Simulation summary

Formula & Space group & Method & Remark & ΔE$_{mix}$ vs. P21/m SbSI and P21/m SbSeI [meV atom⁻¹] \\
\hline
Sb$_{4}$Se$_{3}$SI$_{4}$ & Pm & r²SCAN & doubtful: it includes the strain energy of another functional's geometry & 1.254 \\